- KScS2 (potassium scandium sulfide) (space group P63/mmc): SevenNet-l3i5 (machine-learned potential) elastic constant C44 26.99 GPa, Poisson's ratio (Hill average) 0.264, longitudinal speed of sound in a polycrystal 5.874 km/s, transverse speed of sound in a polycrystal 3.327 km/s, elastic Debye temperature 386.1 K
- Pd-Au-Sn compound Pd2Au2Sn (space group P3m1): DFT-PBEsol formation energy -0.22 eV per atom
- Br2Cl4CsMnTl (space group I-4m2): PET-OMat-S (machine-learned potential) (remark: without LO-TO splitting) highest zone-center phonon frequency 326 cm⁻¹
- VNbO4 (vanadium niobium oxide) (space group P-4m2): DFT-PBEsol volume 9.8 Å³ per atom
- A15 Mo3Si (space group Pm-3n), +3% biaxial strain in the (001) plane: revTPSS density of states within about 0.2 eV of the Fermi level 0.521 states/eV per atom, energy relative to the unstrained cell 43.14 meV/atom, mean in-plane stress, positive in tension 15.09 GPa
- Pt2Se5Ta2Te3 (space group P3m1): rVV10 formation energy -0.37 eV per atom
- CCd3Hf9N2 (space group P-3m1): DFT-HSE06 (remark: doubtful: it includes the strain energy of another functional's geometry) formation energy -0.64 eV per atom
- Cr4NiGaS8 (chromium nickel gallium sulfide) (space group F-43m): TM (remark: doubtful) net magnetic moment 0.78 μB per atom